crystal  symmetry  system  method  remark  result
non-crystalline In–Ga–Zn oxide with [In]:[Ga]:[Zn] = 1:2:1  -  mean spectrum of 32 random O atoms, pristine, broadened by 1 eV, energies aligned to the experimental peak of ZnO  LAK with a full core hole on r2SCAN geometries  not checked against measurements; a learned potential made the glass  maximum cross section σ_max of the sole O K-edge absorption peak 0.95 Mb
gas-phase reaction Y(dmap)3 → Y(dmap)2 + dmap  -  dmap: 1-dimethylamino-2-propoxo  a collision-limit estimate on PBE0-D3(BJ)  not checked against measurements; the functionals disagree widely  upper-bound log10 k(p→∞) at 200 °C, with k in s⁻¹ -34.2; upper-bound log10 k(p→∞) at 300 °C, with k in s⁻¹ -24.5; upper-bound log10 k(p→∞) at 400 °C, with k in s⁻¹ -17.6
aluminum arsenide  F-43m, #216  Fe_Al at the (110) APB, with an in-plane translation away from the ideal structure, q = 0  r2SCAN  -  distance between iron and its closest atom, for Fe on the site nearest the fault plane 2.385 Å; shortest bond length of Fe in the bulk-like region away from the fault 2.439 Å; V_rel (far from the fault) -0.9 Å^3
single-electron reduction of the [Fe(CN)2(H2O)4]⁺ cation to its neutral form in water  -  ligand, in any protonation state: cyanide  ωB97M-V/SMD//B3LYP-D4 with no outer waters and a literature proton hydration energy  this method missed its lab check; the method's mean absolute error on like measurements is 0.49 V  standard potential E° vs. SHE 1.50 V
amorphous InZnO_x (In/Zn = 1/1)  -  O atom (bonded to 1 In and 3 Zn; 2.87 Å from the defect) at interstitial H (charge -1; as H on metal; nearest metals Zn at 1.7 Å, In at 1.9 Å, Zn at 2.5 Å, Zn at 3.2 Å and In at 3.3 Å)  r2SCAN  not checked against measurements; a learned potential made the glass; usually not the lowest form at this charge; without the cell's charged background, about 0.2 eV higher per unit of positive charge; with the core hole its sign may differ  O 1s binding energy shift without final-state effects, relative to the O average in the defect-free film -0.10 eV; initial-state ΔBE(O 1s) vs. the same atom without the defect -0.17 eV
non-crystalline In–Ga–Zn oxide with [In]:[Ga]:[Zn] = 5:1:6  -  In atom (bonded to 5 O; 2.93 Å from the defect) at interstitial H (charge +1; as a hydroxyl; nearest metals Zn at 2.4 Å, Zn at 2.4 Å, In at 2.5 Å, Zn at 2.8 Å and In at 2.9 Å)  r2SCAN  not checked against measurements; a learned potential made the glass; without the cell's charged background, about 0.2 eV higher per unit of positive charge; with the core hole its sign may differ  In 1s binding energy shift without final-state effects, relative to the In average in the defect-free film 0.38 eV; initial-state ΔBE(In 1s) vs. the same atom without the defect 0.09 eV
amorphous In-Ga-Zn oxide (In:Ga:Zn = 3:1:2)  -  Zn atom (bonded to 4 O at 1.87 to 2.04 Å), defect-free, quenched sample 5  r2SCAN  such values missed their lab check; a learned potential made the glass  C_Q(⁶⁷Zn) 24.0 MHz; electric field gradient asymmetry parameter 0.62
amorphous In-Zn oxide (In:Zn = 1:2)  -  In atom (bonded to 5 O; to 6 O without the defect; 2.65 Å from the defect) at an O vacancy holding two H (charge +2; as one H on metal and a hydroxyl; the missing O was bonded to 2 In and 2 Zn; nearest metals Zn at 2.0 Å, In at 2.1 Å, In at 2.6 Å, Zn at 3.0 Å and Zn at 3.0 Å)  HSE06 on r2SCAN geometries  such values missed their lab check, which had only other elements; a learned potential made the glass  indium-115 quadrupolar coupling C_Q -264 MHz
dissociative electron attachment to gas-phase SnO(OH) forming OH⁻ and SnO  -  -  CCSD(T)//ωB97X-D3(BJ)  not checked against measurements  thermodynamic threshold (T = 0 K) -0.04 eV
Cu at the coincidence-site interface formed by joining Mo(110) to Ru(0001)  -  solute coverage 1 atom per 1.05 nm², 15:16 coincidence cell, 24.7° rotation, Ru strained 3% and 0.9%  r2SCAN  not checked against measurements; an idealized interface, with no sites tried inside the Ru  E_seg^FS, solute from a bulk substitutional site in Mo to the Mo fracture surface (negative = binding) -0.85 eV
Si(100)-(2×1), with one F on each dimer atom  -  one impact of a neutral 25 eV Ar atom, incident along the normal, aimed at a point 0.1 Å from the highest atom, which is F, on a line that passes 0.11 Å from F 1.5 Å above the top and 0.60 Å from Si at the top, slab at 0 K  r2SCAN molecular dynamics  not checked against measurements; one trajectory, not a mean  E_kin(reflected Ar) 1.18 eV; final-to-initial energy ratio of scattered Ar 4.7 %; Ar reflection angle (from the surface normal) 35 °; scattering angle of reflected Ar relative to the incident direction 145 °
aqueous cleavage of the Si-O bond of Si(OH)3-OAl(OH)3⁻ (a cluster model of a silicate of Al) by water (helped by H3PO4)  -  associative attack at 1 molar etchant, with 3 more water molecules included explicitly  ωB97M-V/SMD//B3LYP-D4  this method missed its lab check; in ωB97M-V/SMD it lies below a neighboring minimum, so is no barrier from that side; includes the metal's uptake of water; the metal may hold too few waters; forms with a further bridge, which can be much lower, were left out  relative Gibbs energy of TS2 (hydrogen transfer, 25 °C, separated reactants as zero) 53.3 kJ/mol
substitutional Zn on one Al site 1.1 Å below the Al-terminated Al3Ta(110) surface  -  -  BEEF-vdW on rescaled rev-vdW-DF2 geometries  the same calculation in rev-vdW-DF2 missed its lab check on pure metals  E_sub (Zn replacing Al, solid Zn and Al as references) 0.48 eV; segregation energy E_seg with respect to the same type of site at a depth of 4.0 Å (negative if this site is favoured) 0.10 eV
gas-phase electron-impact dissociative ionization CuO + e⁻ → Cu⁺ + O + 2e⁻  -  -  CCSD(T)//ωB97X-D3(BJ)  not checked against measurements  thermodynamic threshold (T = 0 K) 10.58 eV
InAl7N8  Cm, #8  substitutional tantalum impurity at the aluminum site, atomically ordered alloy, substitution at the 4b Wyckoff site, 4 neighbouring N atoms, average site–N distance 1.90 Å  r2SCAN with HSE06 band edges  -  maximum stable charge state, q_max 2 e; q_min (lowest stable charge state) 0.00 e
monoclinic ZrO2  P21/c  Al on Zr's site next to interstitial H, charge 0, atom: O with 1 H at 0.97 Å, 1 Al at 2.13 Å and 2 Zr at 2.32 Å, 1.0 Å from the defect  r2SCAN  -  QTAIM atomic charge of O in the ground state -1.39 e; Bader charge difference Δq of O (defective minus pristine crystal) -0.09 e